Within r2SCAN+rVV10, Er-substituted AlN in the rocksalt structure (Er cation-site fraction 25%) (cell and ions relaxed to zero stress, single Al<sub>36</sub>Er<sub>12</sub>N<sub>48</sub> SQS cell) (remark: this method missed its lab check) is found to have an energy relative to the wurtzite phase of 339.7 meV per formula unit.
Sc-doped layered hexagonal AlN (25% of cation sites, layers held flat) (cell and ions relaxed to zero stress, single Al<sub>36</sub>Sc<sub>12</sub>N<sub>48</sub> SQS cell) was studied in PBEsol (remark: not checked against measurements), where its energy relative to the wurtzite phase equals 74.8 meV per formula unit.
Ga-doped layered hexagonal Al<sub>0.67</sub>Sc<sub>0.33</sub>N (25% of cation sites, layers held flat) (cell and ions relaxed to zero stress, single Al<sub>20</sub>Sc<sub>16</sub>Ga<sub>12</sub>N<sub>48</sub> SQS cell) was studied in LDA (remark: not checked against measurements), where its energy relative to the wurtzite phase equals 99.5 meV per formula unit.
Within r2SCAN+rVV10, layered hexagonal GaN alloyed with Mg and Nb (25% and 12.5% of the cation sublattice, respectively), flat layers imposed (cell and ions relaxed to zero stress, single Ga<sub>30</sub>Mg<sub>12</sub>Nb<sub>6</sub>N<sub>48</sub> SQS cell) (remark: not checked against measurements) is found to have an energy relative to the wurtzite phase of 206.3 meV per formula unit.
Within PBEsol, zincblende AlN with 8.33% of the cations replaced by Hf and 8.33% of the anions by C (cell and ions relaxed to zero stress, single Al<sub>44</sub>Hf<sub>4</sub>C<sub>4</sub>N<sub>44</sub> SQS cell) (remark: not checked against measurements) is found to have an energy relative to the wurtzite phase of 70.8 meV per formula unit.
Yb-doped layered hexagonal GaN (4.17% of cation sites, layers held flat) (cell and ions relaxed to zero stress, single Ga<sub>46</sub>Yb<sub>2</sub>N<sub>48</sub> SQS cell) was studied in r2SCAN (remark: not checked against measurements), where its energy relative to the wurtzite phase equals 460.5 meV per formula unit.
rock salt GaN with Lu on 33.3% of the cation sites (stress-free, one quasi-random Ga32Lu16N48 cell) was studied in r2SCAN (remark: the same calculation in r2SCAN+rVV10 missed its lab check), where its energy relative to the wurtzite phase equals 458.4 meV per formula unit.
Within PBEsol, rock salt Al0.75Sc0.25N with Ge on 12.5% of the cation sites and compensating vacancies on 4.17% of the cation sites (stress-free, one quasi-random Al28Sc12Ge6N48 cell) (remark: the same calculation in r2SCAN+rVV10 missed its lab check) is found to have an energy relative to the wurtzite phase of 104.6 meV per formula unit.
rock salt Al0.83Sc0.17N with Lu on 12.5% of the cation sites (stress-free, one quasi-random Al34Sc8Lu6N48 cell) was studied in HSE06 on r2SCAN+rVV10 geometries (remark: the same calculation in r2SCAN+rVV10 missed its lab check), where its energy relative to the wurtzite phase equals 206.9 meV per formula unit.
sphalerite-structure AlN:Sc (16.7 at.% of cations) (cell and ions relaxed to zero stress, single Al<sub>40</sub>Sc<sub>8</sub>N<sub>48</sub> SQS cell) was studied in HSE06 on r2SCAN+rVV10 geometries (remark: not checked against measurements), where its energy relative to the wurtzite phase equals 80.3 meV per formula unit.
layered hexagonal (held flat) Al0.83Sc0.17N with compensating vacancies on 4.17% of the cation sites and compensating vacancies on 4.17% of the N sites (cell and ions relaxed to zero stress, single Al<sub>38</sub>Sc<sub>8</sub>N<sub>46</sub> SQS cell) was studied in r2SCAN+rVV10 (remark: not checked against measurements), where its energy relative to the wurtzite phase equals 77.0 meV per formula unit.
sphalerite-structure GaN:Nd (16.7 at.% of cations) (cell and ions relaxed to zero stress, single Ga<sub>40</sub>Nd<sub>8</sub>N<sub>48</sub> SQS cell) was studied in r2SCAN+rVV10 (remark: not checked against measurements), where its energy relative to the wurtzite phase equals 42.9 meV per formula unit.
Within HSE06 on r2SCAN+rVV10 geometries, rock salt Al0.67Sc0.33N with Mg on 6.25% of the cation sites and compensating vacancies on 2.08% of the N sites (stress-free, one quasi-random Al29Sc16Mg3N47 cell) (remark: the same calculation in r2SCAN+rVV10 missed its lab check) is found to have an energy relative to the wurtzite phase of 68.4 meV per formula unit.
Y-doped layered hexagonal Al<sub>0.75</sub>Sc<sub>0.25</sub>N (4.17% of cation sites, layers held flat) (cell and ions relaxed to zero stress, single Al<sub>34</sub>Sc<sub>12</sub>Y<sub>2</sub>N<sub>48</sub> SQS cell) was studied in PBEsol (remark: not checked against measurements), where its energy relative to the wurtzite phase equals 89.7 meV per formula unit.
Sr-doped layered hexagonal ZnO (33.3% of cation sites, layers held flat) (cell and ions relaxed to zero stress, single Zn<sub>32</sub>Sr<sub>16</sub>O<sub>48</sub> SQS cell) was studied in HSE06 on r2SCAN+rVV10 geometries (remark: not checked against measurements), where its energy relative to the wurtzite phase equals 129.3 meV per formula unit.
In-substituted Al<sub>0.75</sub>Sc<sub>0.25</sub>N in the rocksalt structure (In cation-site fraction 16.7%) (cell and ions relaxed to zero stress, single Al<sub>28</sub>Sc<sub>12</sub>In<sub>8</sub>N<sub>48</sub> SQS cell) was studied in HSE06 on r2SCAN+rVV10 geometries (remark: the same calculation in r2SCAN+rVV10 missed its lab check), where its energy relative to the wurtzite phase equals 261.8 meV per formula unit.